Computed values

When a bilayer of α-In2Se3 (fourfold side up) on α-In2Se3 (fourfold side down) sliding from AbBcA BaCcB to AbBcA CbAaC stacking (sites lettered from the bottom, anions in capitals) is calculated with r²SCAN+rVV10 (remark: not checked against measurements), the magnitude of the electrostatic potential step across a lone α-In2Se3 layer on this lattice is 1.364 V, the monolayer C11^2D is 75.8 N/m and the monolayer C12^2D is 30.2 N/m.